Computed values

- Sr2CuS3 (space group Immm): r2SCAN CIELAB lightness L* 48, CIE a* -2, CIELAB b* -5, CIELAB chroma 5
- K₃BiNp₂Se₆ (space group C2/m, No. 12): r²SCAN+rVV10 5f orbital population per Np atom (occupied states) 4.2, centre of gravity of the occupied Np 5f states with respect to the top of the valence band -0.42 eV, 4p orbital population per Se atom (occupied states) 4.8, centre of gravity of the occupied Se 4p states with respect to the top of the valence band -2.66 eV
- Ba₂GeSb₂ (space group C2/m, No. 12): r²SCAN+rVV10 interband part of Im ε(ω) at a photon energy of 0.5 eV 8.4, interband part of Im ε(ω) at a photon energy of 0.75 eV 9.6, interband part of Im ε(ω) at a photon energy of 1 eV 7.8, interband part of Im ε(ω) at a photon energy of 1.25 eV 7.8, interband part of Im ε(ω) at a photon energy of 1.5 eV 11, interband part of Im ε(ω) at a photon energy of 2 eV 14
- CaGe2F6 (space group C2/c): r2SCAN bulk modulus divided by modulus of rigidity 1.14, longitudinal speed of sound 2.03 km/s, speed of sound (transverse waves) 1.29 km/s, average sound velocity 1.42 km/s, Debye temperature 156 K, κL,min 0.35 W/(m·K)